Calculated properties

low-density amorphous InGaZnO₄ (5.53 g/cm³), O atom (bonded to 2 In, 1 Ga and 1 Zn at 1.91 to 2.30 Å), quenched, defect-free, sample ID 5 / r²SCAN (remark: such values missed their lab check; a learned potential made the glass) / quadrupole coupling C_Q of ¹⁷O: 2.59 MHz / field-gradient asymmetry η: 0.63